Relaxed structures from a DFT study of Co substituting for Ni at the Σ5 (210)[001] symmetric tilt grain boundary in CsCl-type NiAl

They can include metastable forms and reference structures, such as a clean host or a free molecule. Learned potentials proposed many of the starting structures, and made any amorphous part.

A slab (Al88CoNi87, net moment 1.5 μB), relaxed in r2SCAN with the first 24 atoms held:
176
Lattice="5.7275 6.4036 0 -5.7275 6.4036 0 0 0 40.62" pbc="T T F"
Ni -2.148 4.039 18.481
Ni 0.717 4.04 18.481
Ni 3.581 4.039 18.481
Ni 0.717 10.443 18.481
Al -0.716 2.218 19.343
Al -3.579 8.622 19.343
Al -0.715 8.622 19.343
Al 2.149 8.622 19.343
Ni -5.011 6.712 19.749
Ni -2.147 6.712 19.749
Ni 0.717 6.712 19.749
Ni 3.58 6.712 19.749
Al -2.148 4.391 20.841
Al 0.717 4.391 20.841
Al 3.581 4.391 20.841
Al 0.717 10.795 20.841
Ni -3.579 6.17 21.699
Ni -0.716 6.17 21.699
Ni 2.149 6.17 21.699
Ni 5.013 6.17 21.699
Al 0.717 1.718 21.979
Al -2.147 8.121 21.979
Al 0.717 8.121 21.979
Al 3.58 8.121 21.979
Al -0.724 1.962 6.495
Al -3.584 8.375 6.516
Al -0.72 8.376 6.516
Al 2.147 8.365 6.495
Ni -5.02 6.611 7.204
Ni -2.151 6.617 7.209
Ni 0.716 6.611 7.204
Ni 3.575 6.615 7.209
Al -3.579 4.708 7.609
Al -0.725 4.707 7.61
Al 2.145 4.702 7.626
Al -0.721 11.106 7.626
Ni -2.152 2.812 8.295
Ni 0.704 2.814 8.299
Co -2.152 9.216 8.303
Ni 0.719 9.218 8.298
Al -0.718 0.847 9.04
Al -3.582 7.257 9.037
Al -0.721 7.258 9.037
Al 2.142 7.251 9.04
Ni -2.151 5.294 9.625
Ni 0.701 5.299 9.625
Ni 3.577 5.301 9.629
Ni 0.725 11.702 9.625
Al -0.723 3.386 10.256
Al 2.142 3.396 10.251
Al -0.715 9.8 10.251
Al 2.15 9.79 10.255
Ni 0.714 1.478 10.946
Ni -2.151 7.896 10.929
Ni 0.713 7.881 10.946
Ni 3.577 7.864 10.945
Al 2.141 5.948 11.555
Al 5.015 5.948 11.555
Al -3.578 5.953 11.553
Al -0.721 5.953 11.553
Ni -2.149 4.03 12.175
Ni 0.711 4.032 12.175
Ni 3.578 4.036 12.18
Ni 0.718 10.436 12.175
Al -0.718 2.107 12.846
Al -3.581 8.514 12.844
Al -0.717 8.514 12.844
Al 2.148 8.51 12.846
Ni -5.011 6.579 13.492
Ni -2.148 6.587 13.484
Ni 0.714 6.579 13.491
Ni 3.579 6.575 13.491
Al -3.577 4.664 14.109
Al -0.72 4.663 14.109
Al 2.144 4.661 14.11
Al -0.714 11.064 14.11
Ni -2.148 2.731 14.761
Ni 0.714 2.731 14.758
Ni -2.148 9.136 14.758
Ni 0.717 9.134 14.758
Al -0.715 0.829 15.414
Al -3.579 7.234 15.413
Al -0.717 7.234 15.412
Al 2.148 7.233 15.414
Ni -2.148 5.32 16.042
Ni 0.715 5.32 16.038
Ni 3.58 5.319 16.036
Ni 0.718 11.724 16.039
Al -0.715 3.389 16.643
Al 2.148 3.389 16.642
Al -0.715 9.792 16.642
Al 2.148 9.793 16.642
Ni 0.716 1.503 17.354
Ni -2.147 7.905 17.354
Ni 0.716 7.906 17.354
Ni 3.58 7.906 17.353
Al -3.579 5.963 17.974
Al -0.715 5.963 17.974
Al 2.149 5.963 17.973
Al 5.012 5.963 17.973
Ni -0.715 3.609 22.73
Ni 2.149 3.609 22.73
Ni -0.714 10.013 22.73
Ni 2.149 10.013 22.73
Al -2.147 5.535 23.484
Al 0.717 5.535 23.484
Al 3.581 5.535 23.484
Al 0.717 11.938 23.484
Ni -0.716 1.115 24.012
Ni -3.579 7.519 24.012
Ni -0.716 7.518 24.012
Ni 2.148 7.518 24.012
Al -2.147 2.99 24.673
Al 0.716 2.99 24.673
Al -2.147 9.394 24.673
Al 0.716 9.393 24.673
Ni -3.58 4.888 25.365
Ni -0.716 4.888 25.365
Ni 2.148 4.888 25.365
Ni -0.716 11.292 25.365
Al -5.012 6.831 25.957
Al -2.148 6.831 25.957
Al 0.715 6.831 25.957
Al 3.579 6.831 25.957
Ni -0.716 2.334 26.586
Ni -3.58 8.737 26.586
Ni -0.716 8.737 26.586
Ni 2.147 8.737 26.586
Al -2.149 4.257 27.269
Al 0.715 4.257 27.269
Al 3.579 4.257 27.269
Al 0.715 10.66 27.269
Ni -3.581 6.194 27.888
Ni -0.717 6.195 27.888
Ni 2.147 6.194 27.888
Ni 5.01 6.194 27.888
Al 0.715 1.71 28.521
Al -2.149 8.113 28.521
Al 0.715 8.113 28.521
Al 3.579 8.113 28.521
Ni -0.717 3.619 29.192
Ni 2.146 3.619 29.192
Ni -0.718 10.023 29.192
Ni 2.146 10.023 29.192
Al -2.15 5.547 29.805
Al 0.714 5.547 29.805
Al 3.578 5.547 29.805
Al 0.714 11.951 29.806
Ni -0.718 1.061 30.435
Ni -3.582 7.464 30.434
Ni -0.718 7.465 30.434
Ni 2.146 7.465 30.434
Al -2.15 2.987 31.121
Al 0.713 2.987 31.121
Al -2.15 9.391 31.121
Al 0.713 9.391 31.121
Ni -3.582 4.914 31.704
Ni -0.719 4.914 31.704
Ni 2.145 4.914 31.704
Ni -0.719 11.317 31.704
Al -5.014 6.875 32.377
Al -2.15 6.875 32.377
Al 0.713 6.875 32.377
Al 3.577 6.875 32.377
Ni -0.718 2.387 32.994
Ni -3.582 8.791 32.994
Ni -0.719 8.791 32.994
Ni 2.145 8.791 32.994
Al -2.15 4.273 33.716
Al 0.713 4.274 33.716
Al 3.577 4.274 33.716
Al 0.713 10.677 33.716
Ni -3.582 6.186 34.118
Ni -0.719 6.186 34.119
Ni 2.145 6.186 34.118
Ni 5.009 6.186 34.118

A slab (Al88CoNi87, net moment 2.6 μB), relaxed in r2SCAN with the first 24 atoms held:
176
Lattice="5.7275 6.4036 0 -5.7275 6.4036 0 0 0 40.62" pbc="T T F"
Ni -2.148 4.039 18.481
Ni 0.717 4.04 18.481
Ni 3.581 4.039 18.481
Ni 0.717 10.443 18.481
Al -0.716 2.218 19.343
Al -3.579 8.622 19.343
Al -0.715 8.622 19.343
Al 2.149 8.622 19.343
Ni -5.011 6.712 19.749
Ni -2.147 6.712 19.749
Ni 0.717 6.712 19.749
Ni 3.58 6.712 19.749
Al -2.148 4.391 20.841
Al 0.717 4.391 20.841
Al 3.581 4.391 20.841
Al 0.717 10.795 20.841
Ni -3.579 6.17 21.699
Ni -0.716 6.17 21.699
Ni 2.149 6.17 21.699
Ni 5.013 6.17 21.699
Al 0.717 1.718 21.979
Al -2.147 8.121 21.979
Al 0.717 8.121 21.979
Al 3.58 8.121 21.979
Al -0.721 1.965 6.499
Al -3.585 8.368 6.499
Al -0.722 8.368 6.499
Al 2.142 8.368 6.5
Ni -5.017 6.616 7.209
Ni -2.154 6.616 7.209
Ni 0.71 6.617 7.21
Ni 3.575 6.617 7.21
Al -3.585 4.707 7.62
Al -0.721 4.707 7.62
Al 2.142 4.708 7.62
Al -0.722 11.111 7.62
Ni -2.153 2.814 8.291
Ni 0.71 2.815 8.291
Ni -2.154 9.218 8.291
Ni 0.71 9.218 8.291
Al -0.721 0.847 9.042
Al -3.585 7.251 9.042
Al -0.721 7.251 9.042
Al 2.143 7.251 9.042
Ni -2.152 5.29 9.627
Ni 0.712 5.29 9.627
Ni 3.576 5.29 9.627
Ni 0.712 11.693 9.627
Al -0.72 3.385 10.253
Al 2.144 3.385 10.253
Al -0.72 9.788 10.253
Al 2.144 9.788 10.252
Ni 0.712 1.474 10.948
Ni -2.151 7.878 10.948
Ni 0.712 7.878 10.948
Ni 3.576 7.878 10.948
Al -3.583 5.947 11.554
Al -0.719 5.947 11.554
Al 2.145 5.947 11.554
Al 5.009 5.947 11.554
Ni -2.15 4.029 12.176
Ni 0.714 4.029 12.176
Ni 3.577 4.029 12.176
Ni 0.714 10.432 12.176
Al -0.718 2.105 12.847
Al -3.582 8.508 12.848
Al -0.718 8.508 12.847
Al 2.146 8.508 12.847
Ni -5.013 6.574 13.492
Ni -2.149 6.574 13.492
Ni 0.714 6.574 13.492
Ni 3.578 6.574 13.492
Al -3.581 4.658 14.109
Al -0.717 4.658 14.109
Al 2.147 4.658 14.109
Al -0.717 11.061 14.109
Ni -2.148 2.729 14.76
Ni 0.715 2.729 14.76
Ni -2.148 9.133 14.76
Ni 0.715 9.133 14.76
Al -0.716 0.828 15.414
Al -3.58 7.231 15.414
Al -0.716 7.231 15.414
Al 2.148 7.231 15.414
Ni -2.148 5.319 16.038
Ni 0.716 5.319 16.038
Ni 3.58 5.318 16.038
Ni 0.716 11.722 16.037
Al -0.716 3.388 16.643
Al 2.148 3.388 16.643
Al -0.716 9.791 16.643
Al 2.148 9.791 16.643
Ni 0.716 1.502 17.354
Ni -2.148 7.905 17.354
Ni 0.716 7.905 17.354
Ni 3.58 7.905 17.354
Al -3.579 5.962 17.973
Al -0.716 5.962 17.974
Al 2.148 5.962 17.973
Al 5.012 5.962 17.974
Ni -0.715 3.61 22.73
Ni 2.149 3.61 22.73
Ni -0.714 10.012 22.73
Ni 2.149 10.013 22.73
Al -2.147 5.536 23.484
Al 0.717 5.536 23.484
Al 3.58 5.535 23.484
Al 0.717 11.938 23.484
Ni -0.716 1.114 24.014
Ni -3.579 7.519 24.011
Ni -0.716 7.52 24.012
Ni 2.147 7.518 24.012
Al -2.147 2.99 24.672
Al 0.716 2.99 24.672
Al -2.147 9.394 24.674
Al 0.716 9.394 24.674
Ni -3.578 4.888 25.365
Ni -0.716 4.889 25.363
Ni 2.146 4.888 25.365
Ni -0.716 11.293 25.365
Al -5.01 6.831 25.957
Al -2.147 6.834 25.959
Al 0.714 6.834 25.959
Al 3.578 6.831 25.957
Ni -0.716 2.331 26.587
Ni -3.582 8.738 26.585
Ni -0.717 8.748 26.596
Ni 2.149 8.738 26.585
Al -2.147 4.255 27.27
Al 0.713 4.255 27.27
Al 3.576 4.259 27.27
Al 0.718 10.662 27.27
Ni -3.579 6.193 27.891
Ni -0.717 6.191 27.888
Ni 2.145 6.193 27.891
Ni 5.011 6.195 27.886
Al 0.718 1.706 28.521
Al -2.148 8.114 28.52
Al 0.714 8.114 28.519
Al 3.575 8.11 28.521
Ni -0.717 3.603 29.195
Ni 2.145 3.619 29.192
Ni -0.718 10.027 29.193
Ni 2.148 10.022 29.192
Al -2.146 5.545 29.804
Al 0.71 5.545 29.803
Al 3.576 5.548 29.811
Al 0.716 11.951 29.811
Ni -0.718 1.063 30.434
Ni -3.571 7.47 30.433
Ni -0.718 7.467 30.432
Ni 2.134 7.471 30.433
Al -2.151 2.983 31.122
Al 0.714 2.983 31.122
Al -2.148 9.397 31.125
Al 0.711 9.397 31.124
Ni -3.568 4.914 31.708
Ni -0.719 4.911 31.708
Ni 2.131 4.915 31.708
Co -0.719 11.328 31.718
Al -5.008 6.872 32.374
Al -2.144 6.877 32.377
Al 0.707 6.877 32.378
Al 3.571 6.872 32.374
Ni -0.718 2.381 32.996
Ni -3.587 8.782 32.995
Ni -0.719 8.79 33.001
Ni 2.15 8.782 32.994
Al -2.148 4.263 33.725
Al 0.711 4.263 33.725
Al 3.571 4.269 33.712
Al 0.719 10.673 33.711
Ni -3.569 6.183 34.12
Ni -0.719 6.182 34.126
Ni 2.132 6.183 34.12
Ni 5.009 6.182 34.12

A slab (Al88CoNi87, net moment 1.5 μB), relaxed in r2SCAN with the first 24 atoms held:
176
Lattice="5.7275 6.4036 0 -5.7275 6.4036 0 0 0 40.62" pbc="T T F"
Ni -2.148 4.039 18.481
Ni 0.717 4.04 18.481
Ni 3.581 4.039 18.481
Ni 0.717 10.443 18.481
Al -0.716 2.218 19.343
Al -3.579 8.622 19.343
Al -0.715 8.622 19.343
Al 2.149 8.622 19.343
Ni -5.011 6.712 19.749
Ni -2.147 6.712 19.749
Ni 0.717 6.712 19.749
Ni 3.58 6.712 19.749
Al -2.148 4.391 20.841
Al 0.717 4.391 20.841
Al 3.581 4.391 20.841
Al 0.717 10.795 20.841
Ni -3.579 6.17 21.699
Ni -0.716 6.17 21.699
Ni 2.149 6.17 21.699
Ni 5.013 6.17 21.699
Al 0.717 1.718 21.979
Al -2.147 8.121 21.979
Al 0.717 8.121 21.979
Al 3.58 8.121 21.979
Al -0.723 1.978 6.498
Al -3.581 8.387 6.496
Al -0.724 8.387 6.495
Al 2.145 8.382 6.498
Ni -5.026 6.624 7.199
Co -2.153 6.617 7.171
Ni 0.721 6.623 7.199
Ni 3.575 6.622 7.199
Al -3.588 4.713 7.628
Al -0.719 4.714 7.628
Al 2.145 4.712 7.622
Al -0.723 11.115 7.622
Ni -2.153 2.814 8.299
Ni 0.709 2.822 8.289
Ni -2.153 9.218 8.312
Ni 0.712 9.226 8.289
Al -0.721 0.85 9.039
Al -3.578 7.249 9.029
Al -0.726 7.248 9.029
Al 2.144 7.253 9.039
Ni -2.152 5.293 9.636
Ni 0.715 5.296 9.631
Ni 3.576 5.287 9.625
Ni 0.71 11.7 9.631
Al -0.717 3.388 10.253
Al 2.143 3.389 10.257
Al -0.718 9.793 10.257
Al 2.142 9.791 10.253
Ni 0.716 1.476 10.938
Ni -2.151 7.884 10.945
Ni 0.709 7.879 10.938
Ni 3.576 7.879 10.944
Al -3.584 5.952 11.555
Al -0.717 5.952 11.555
Al 2.146 5.951 11.555
Al 5.008 5.951 11.555
Ni -2.15 4.038 12.166
Ni 0.716 4.032 12.178
Ni 3.578 4.031 12.183
Ni 0.711 10.436 12.178
Al -0.718 2.108 12.843
Al -3.583 8.51 12.846
Al -0.716 8.51 12.846
Al 2.146 8.512 12.843
Ni -5.014 6.577 13.493
Ni -2.149 6.579 13.491
Ni 0.715 6.577 13.493
Ni 3.579 6.579 13.492
Al -3.579 4.661 14.108
Al -0.718 4.661 14.108
Al 2.146 4.662 14.111
Al -0.717 11.065 14.111
Ni -2.148 2.732 14.756
Ni 0.715 2.731 14.758
Ni -2.148 9.134 14.758
Ni 0.716 9.134 14.758
Al -0.717 0.831 15.415
Al -3.58 7.233 15.414
Al -0.716 7.232 15.414
Al 2.148 7.234 15.414
Ni -2.148 5.319 16.039
Ni 0.715 5.319 16.038
Ni 3.58 5.32 16.038
Ni 0.716 11.723 16.039
Al -0.716 3.388 16.642
Al 2.148 3.388 16.642
Al -0.715 9.792 16.642
Al 2.149 9.792 16.642
Ni 0.716 1.502 17.354
Ni -2.147 7.906 17.352
Ni 0.717 7.906 17.354
Ni 3.58 7.905 17.356
Al -3.579 5.963 17.973
Al -0.715 5.962 17.974
Al 2.148 5.962 17.973
Al 5.012 5.962 17.974
Ni -0.715 3.609 22.73
Ni 2.149 3.609 22.73
Ni -0.714 10.013 22.73
Ni 2.149 10.013 22.73
Al -2.147 5.535 23.484
Al 0.717 5.535 23.484
Al 3.581 5.535 23.484
Al 0.717 11.939 23.484
Ni -0.716 1.115 24.012
Ni -3.579 7.519 24.012
Ni -0.716 7.518 24.012
Ni 2.148 7.518 24.012
Al -2.147 2.99 24.673
Al 0.716 2.99 24.673
Al -2.147 9.394 24.673
Al 0.716 9.394 24.673
Ni -3.58 4.888 25.365
Ni -0.716 4.888 25.365
Ni 2.148 4.888 25.365
Ni -0.716 11.292 25.365
Al -5.012 6.832 25.957
Al -2.148 6.832 25.957
Al 0.715 6.832 25.957
Al 3.579 6.832 25.957
Ni -0.716 2.334 26.587
Ni -3.58 8.738 26.587
Ni -0.716 8.738 26.587
Ni 2.147 8.738 26.587
Al -2.149 4.257 27.27
Al 0.715 4.257 27.27
Al 3.579 4.257 27.27
Al 0.715 10.66 27.27
Ni -3.581 6.195 27.888
Ni -0.717 6.195 27.888
Ni 2.147 6.195 27.888
Ni 5.01 6.195 27.888
Al 0.715 1.71 28.522
Al -2.149 8.114 28.522
Al 0.715 8.114 28.522
Al 3.578 8.114 28.522
Ni -0.718 3.62 29.192
Ni 2.146 3.62 29.192
Ni -0.718 10.024 29.192
Ni 2.146 10.024 29.192
Al -2.15 5.548 29.806
Al 0.714 5.548 29.806
Al 3.578 5.548 29.806
Al 0.714 11.951 29.806
Ni -0.718 1.062 30.435
Ni -3.582 7.465 30.435
Ni -0.718 7.465 30.435
Ni 2.146 7.465 30.435
Al -2.15 2.988 31.122
Al 0.713 2.989 31.122
Al -2.15 9.392 31.122
Al 0.713 9.392 31.122
Ni -3.583 4.915 31.705
Ni -0.719 4.915 31.705
Ni 2.145 4.915 31.704
Ni -0.719 11.318 31.704
Al -5.014 6.877 32.377
Al -2.15 6.877 32.378
Al 0.713 6.877 32.378
Al 3.577 6.877 32.377
Ni -0.718 2.389 32.995
Ni -3.582 8.793 32.995
Ni -0.718 8.792 32.995
Ni 2.145 8.793 32.995
Al -2.15 4.275 33.717
Al 0.713 4.276 33.717
Al 3.577 4.275 33.717
Al 0.713 10.679 33.717
Ni -3.582 6.188 34.12
Ni -0.719 6.188 34.12
Ni 2.145 6.188 34.12
Ni 5.009 6.188 34.12

A slab (Al88CoNi87, net moment 1.4 μB), relaxed in r2SCAN with the first 24 atoms held:
176
Lattice="5.7275 6.4036 0 -5.7275 6.4036 0 0 0 40.62" pbc="T T F"
Ni -2.148 4.039 18.481
Ni 0.717 4.04 18.481
Ni 3.581 4.039 18.481
Ni 0.717 10.443 18.481
Al -0.716 2.218 19.343
Al -3.579 8.622 19.343
Al -0.715 8.622 19.343
Al 2.149 8.622 19.343
Ni -5.011 6.712 19.749
Ni -2.147 6.712 19.749
Ni 0.717 6.712 19.749
Ni 3.58 6.712 19.749
Al -2.148 4.391 20.841
Al 0.717 4.391 20.841
Al 3.581 4.391 20.841
Al 0.717 10.795 20.841
Ni -3.579 6.17 21.699
Ni -0.716 6.17 21.699
Ni 2.149 6.17 21.699
Ni 5.013 6.17 21.699
Al 0.717 1.718 21.979
Al -2.147 8.121 21.979
Al 0.717 8.121 21.979
Al 3.58 8.121 21.979
Al -0.721 1.966 6.499
Al -3.585 8.37 6.499
Al -0.721 8.37 6.499
Al 2.142 8.37 6.499
Ni -5.017 6.618 7.209
Ni -2.153 6.618 7.209
Ni 0.711 6.618 7.209
Ni 3.574 6.618 7.209
Al -3.585 4.709 7.62
Al -0.721 4.709 7.62
Al 2.142 4.709 7.62
Al -0.721 11.113 7.62
Ni -2.153 2.816 8.291
Ni 0.71 2.816 8.291
Ni -2.154 9.22 8.291
Ni 0.71 9.22 8.291
Al -0.721 0.849 9.042
Al -3.584 7.252 9.042
Al -0.721 7.252 9.042
Al 2.143 7.252 9.042
Ni -2.152 5.291 9.627
Ni 0.712 5.292 9.627
Ni 3.576 5.292 9.627
Ni 0.712 11.695 9.627
Al -0.72 3.386 10.253
Al 2.144 3.386 10.253
Al -0.719 9.79 10.253
Al 2.144 9.79 10.252
Ni 0.712 1.476 10.948
Ni -2.151 7.879 10.948
Ni 0.712 7.879 10.948
Ni 3.576 7.879 10.948
Al -3.582 5.948 11.554
Al -0.719 5.948 11.554
Al 2.145 5.948 11.554
Al 5.009 5.948 11.554
Ni -2.15 4.03 12.176
Ni 0.714 4.03 12.176
Ni 3.578 4.03 12.176
Ni 0.714 10.433 12.176
Al -0.718 2.106 12.847
Al -3.582 8.509 12.847
Al -0.718 8.509 12.847
Al 2.146 8.509 12.847
Ni -5.013 6.575 13.492
Ni -2.149 6.575 13.492
Ni 0.715 6.575 13.492
Ni 3.579 6.575 13.492
Al -3.581 4.659 14.109
Al -0.717 4.659 14.109
Al 2.147 4.659 14.109
Al -0.717 11.062 14.109
Ni -2.148 2.73 14.76
Ni 0.715 2.73 14.76
Ni -2.148 9.133 14.76
Ni 0.715 9.133 14.76
Al -0.716 0.828 15.414
Al -3.58 7.232 15.414
Al -0.716 7.232 15.414
Al 2.147 7.232 15.414
Ni -2.148 5.319 16.038
Ni 0.716 5.319 16.038
Ni 3.58 5.319 16.038
Ni 0.716 11.722 16.038
Al -0.716 3.388 16.643
Al 2.148 3.388 16.643
Al -0.716 9.791 16.643
Al 2.148 9.791 16.643
Ni 0.716 1.502 17.354
Ni -2.148 7.905 17.354
Ni 0.716 7.905 17.354
Ni 3.58 7.905 17.354
Al -3.579 5.962 17.973
Al -0.716 5.962 17.973
Al 2.148 5.962 17.973
Al 5.012 5.962 17.974
Ni -0.715 3.609 22.729
Ni 2.149 3.61 22.73
Ni -0.714 10.013 22.73
Ni 2.149 10.013 22.73
Al -2.147 5.536 23.485
Al 0.717 5.536 23.484
Al 3.581 5.535 23.485
Al 0.717 11.939 23.484
Ni -0.716 1.116 24.012
Ni -3.58 7.52 24.011
Ni -0.716 7.519 24.012
Ni 2.148 7.519 24.012
Al -2.147 2.992 24.673
Al 0.716 2.992 24.673
Al -2.148 9.395 24.673
Al 0.717 9.395 24.673
Ni -3.579 4.89 25.366
Ni -0.716 4.891 25.366
Ni 2.147 4.89 25.366
Ni -0.716 11.292 25.367
Al -5.012 6.833 25.957
Al -2.148 6.834 25.958
Al 0.715 6.834 25.958
Al 3.579 6.833 25.957
Ni -0.716 2.337 26.585
Ni -3.581 8.74 26.585
Ni -0.717 8.742 26.586
Ni 2.148 8.74 26.585
Al -2.147 4.259 27.272
Al 0.714 4.259 27.272
Al 3.577 4.258 27.27
Al 0.717 10.661 27.27
Ni -3.581 6.196 27.888
Ni -0.717 6.203 27.895
Ni 2.147 6.196 27.888
Ni 5.011 6.193 27.885
Al 0.714 1.712 28.519
Al -2.151 8.118 28.521
Al 0.716 8.118 28.521
Al 3.579 8.115 28.519
Ni -0.717 3.617 29.197
Ni 2.147 3.62 29.198
Ni -0.718 10.028 29.192
Ni 2.145 10.023 29.199
Al 3.576 5.549 29.804
Al -2.147 5.55 29.805
Al 0.711 5.551 29.805
Al 0.716 11.952 29.804
Ni -0.718 1.057 30.432
Ni -3.586 7.468 30.428
Ni -0.718 7.48 30.435
Ni 2.15 7.469 30.428
Al -2.149 2.987 31.125
Al 0.712 2.986 31.125
Al -2.149 9.394 31.133
Al 0.712 9.394 31.133
Ni -3.577 4.917 31.703
Ni -0.718 4.91 31.707
Ni 2.139 4.918 31.702
Ni -0.719 11.327 31.702
Al -5.015 6.876 32.377
Al -2.154 6.872 32.363
Al 0.717 6.873 32.363
Al 3.578 6.876 32.377
Ni -0.718 2.388 33.007
Ni 2.133 2.385 33.003
Co -0.719 8.765 33.039
Ni 2.158 8.788 33.003
Al -2.151 4.274 33.724
Al 0.715 4.274 33.724
Al 3.568 4.29 33.711
Al 0.722 10.694 33.71
Ni -3.571 6.197 34.115
Ni -0.718 6.188 34.11
Ni 2.134 6.197 34.115
Ni 5.009 6.194 34.122
